DFT results

r2SCAN+SOC predicts that TiFe2In (110) (P4/mmm) (6.4 Å thick film) (remark: doubtful) has a magnetic moment of 0.93 μB per atom.
r2SCAN predicts that a neutral vacancy on the Pt sublattice (site 3 of 4) in Zr2MnPt9 (P4/mmm) (24-atom supercell) has a density of states within about 0.4 eV of the Fermi level of 0.511 states/eV per atom, a spin polarisation near the Fermi level of 8.57 %, a net spin moment of the cell of 9.862 μB and a largest spin moment on one atom of 4.303 μB.